Formula & System & Theory & Remark & Result \\
\hline
clean Ge(100)-p(2×2) with buckled dimers & O atom (bonded to H and C, and to Ge of the surface) of intact adsorbed EtOH, coverage 0.78 per nm² & r²SCAN ΔSCF on r²SCAN+rVV10 geometries & - & O 1s XPS peak position on a binding-energy scale zeroed at the adsorbate-free surface's vacuum level and calibrated with one measured line 538.83 eV \\
Ir(111), with a quarter layer of O in fcc hollows (2×2) & surface O atom (bonded to Ir, and to C of the adsorbate; 0.8 Å above the adsorbate-free surface's top heavy atom) beside reacted pyridine (split into C5H4N (on Ir and O) and H (on Ir)), coverage 0.98 per nm² & r²SCAN ΔSCF on r²SCAN+rVV10 geometries & its lab check passed, but had no case like this; other products may be lower & O 1s core-level binding energy relative to E$_F$ (calibrated against one experimental peak) 530.73 eV \\
clean (110) surface of tungsten & O atom (bonded to 3 W of the surface) of reacted acetic acid (split into C2H4O (on W) and O (on W)), coverage 0.88 per nm² & r²SCAN ΔSCF on r²SCAN+rVV10 geometries & its lab check passed, but had no case like this; other products may be lower & O 1s core-level binding energy relative to E$_F$ (calibrated against one experimental peak) 530.46 eV \\
α-cristobalite SiO$_2$ (101) with silanol number α$_{OH}$ = 4.9 nm⁻² (single silanols) & O atom (in C4H9AlO; bonded to C and Al; accepting an H bond from O) of the adsorbed product of the step O-AlMe(OiPr)* + H → O-AlMe(OCMe2)* + H2 (earlier: AlMe2(OiPr) monomer binds at O-H and loses Me as CH4), coverage 0.61 per nm² & PBEsol ΔSCF on r²SCAN+rVV10 geometries & its lab check passed, but had no case like this; the product may have lower forms & O 1s XPS peak position on a binding-energy scale zeroed at the adsorbate-free surface's vacuum level and calibrated with one measured line 537.19 eV; O 1s binding energy shift relative to the substrate peak -0.75 eV \\
bare, unpassivated amorphous InGaZnO$_4$ & surface O atom (bonded to Ga, and to Ti of the adsorbate; 0.3 Å above the adsorbate-free surface's top heavy atom) beside reacted Ti(NMe2)4 (split into C6H18N3Ti (on O and Zn) and C2H6N (on Ga)), coverage 0.86 per nm² & PBEsol ΔSCF on r²SCAN+rVV10 geometries & its lab check passed, but had no case like this; one small patch, and a learned potential made the glass; other products may be lower & O 1s XPS peak position on a binding-energy scale zeroed at the adsorbate-free surface's vacuum level and calibrated with one measured line 536.79 eV; O 1s binding energy shift relative to the substrate peak 0.71 eV \\
clean h-La$_2$O$_3$(0001) surface & surface O atom (bonded to H and 3 La; 0.4 Å above the adsorbate-free surface's top heavy atom) beside reacted acetic acid (split into C2H3O2 (on La) and H (on O)), coverage 0.83 per nm² & PBEsol ΔSCF on r²SCAN+rVV10 geometries & its lab check passed, but had no case like this; other products may be lower; a little less sure, as it converged slowly & O 1s XPS peak position on a binding-energy scale zeroed at the adsorbate-free surface's vacuum level and calibrated with one measured line 535.99 eV \\
β-Si3N4(0001) with 6.0 NH2 and 6.0 NH per nm² & O atom (in C13H17HfO; bonded to C and Hf; accepting an H bond from N) of the adsorbed product of the step N-H* + Hf(MeCp)2Me(OMe) → N-Hf(MeCp)2(OMe)* + CH4, coverage 0.67 per nm² & HSE06 ΔSCF on r²SCAN+rVV10 geometries & its lab check passed, but had no case like this; the product may have lower forms & O 1s XPS peak position on a binding-energy scale zeroed at the adsorbate-free surface's vacuum level and calibrated with one measured line 535.51 eV \\
non-crystalline Al$_2$O$_3$ carrying 7.2 fluorine atoms per nm² of surface & surface O atom (bonded to 2 Al, and to Si of the adsorbate; 2.1 Å below the adsorbate-free surface's top heavy atom) beside reacted SiF4 (split into F3Si (on Al, F and O) and F (on Al)), coverage 0.90 per nm² & r²SCAN ΔSCF on r²SCAN+rVV10 geometries & its lab check passed, but had no case like this; one small patch, and a learned potential made the glass; the surface is metastable, as it has a lower form; other products may be lower & O 1s XPS peak position on a binding-energy scale zeroed at the adsorbate-free surface's vacuum level and calibrated with one measured line 539.16 eV; O 1s binding energy shift relative to the substrate peak 1.44 eV; O 1s initial-state shift vs. the substrate line 0.93 eV; O 1s core-level shift from the substrate line (final-state part only) 0.51 eV \\